First-principles data

According to HSE06 on r²SCAN geometries, a Zn atom (neighbours O at 1.90, 1.97 and 2.10 Å; H at 1.62 Å; nearest metal Zn at 2.83 Å; 1.62 Å from the defect) at an O vacancy holding two H (charge 0; as two H on metals; the missing O was bonded to 3 Zn; nearest metals Zn at 1.6 Å, Zn at 2.1 Å, Zn at 2.3 Å, Zn at 3.1 Å and In at 3.7 Å) in amorphous InGaZnO4 (cooled at 270 K/ps) (remark: such values missed their lab check; a learned potential made the glass) has an electric quadrupole interaction constant C_Q(⁶⁷Zn) of 20.5 MHz and a η (EFG) of 0.26.

At the r²SCAN level, an O atom (neighbours Zn at 1.96 Å (which has 3 O), Zn at 2.03 Å (4 O), Zn at 2.05 Å (4 O), Zn at 2.22 Å (4 O); 4.25 Å from the defect) at an O vacancy holding one H (charge 0; as H on metal; the missing O was bonded to 1 Ga and 3 Zn; nearest metals Ga at 1.9 Å, Zn at 2.4 Å, Zn at 2.6 Å, Ga at 2.8 Å and Zn at 2.9 Å) in non-crystalline Ga-Zn oxide of metal composition Ga:Zn = 1:1 (remark: a learned potential made the glass; this form is never the stable one in HSE06) shows an integrated s spin density within the atom's PAW sphere of 0.005 electrons and a l = 1 projected spin population in the atom's PAW augmentation sphere of 0.089 electrons.

At the r²SCAN + T-matrix and Boltzmann transport level, Br substituting for N in wurtzite gallium mononitride in P63mc, No. 186 (direction-averaged, q = +2, n_def = 1e20 cm⁻³, carrier-phonon scattering not included) (remark: this method missed its lab check on dopants that give free carriers; the defect's scattering is probably a little low) shows a LTC at 300 K with the defect modelled solely by changes in interatomic force constants of 125 W m⁻¹ K⁻¹.

According to GGA-PBEsol, the 12-formula-unit anatase TiO2 cell containing 2 Al_Ti and 1 oxygen vacancy (V_O) (most stable ordering identified (C2/m), optimized at zero stress, undistorted anatase axes labeled so that a ≤ b) (remark: not checked against measurements) has an a-axis length of 3.667 Å, a lattice parameter b of 3.814 Å, a unit-cell edge length c of 9.687 Å, a formula-unit volume of 33.85 Å3 and a greatest deviation of any interaxial angle from 90° of 2.1 deg.